First-principles data

Within LDA, Co$_4$B$_3$ in C2/c is found to have an energy of formation of -0.38 eV/atom.
PdAgCuIn in P3m1 was studied in GGA-PBEsol, where its energy of formation equals 0.00 eV/atom.
Experiment gives Ge3N4 (phase not stated) a formation enthalpy of -63 kJ/mol. phenacite-type Ge$_3$N$_4$ was studied in MS2 (remark: doubtful: it includes the strain energy of another functional's geometry), where its energy of formation equals -0.07 eV/atom.
Sc2AlB3N6 in P3m1 was studied in LDA, where its energy of formation equals -0.85 eV/atom.
Within PET-OMAD-S (machine-learned potential), GaSc3N4 in P-43m is found to have an energy of formation of -1.40 eV/atom.
YHfCoNi in Pmc2$_1$ was studied in SevenNet-0 (machine-learned potential), where its energy of formation equals -0.33 eV/atom.
Pb$_4$Zn$_4$S$_3$Te$_5$ in P3m1 was studied in GGA-PBE (remark: doubtful: it includes the strain energy of another functional's geometry), where its energy of formation equals -0.36 eV/atom.
Zn$_5$SSe$_4$ in I$\bar{4}$m2 was studied in PET-OMAD-S (machine-learned potential), where its energy of formation equals -0.70 eV/atom.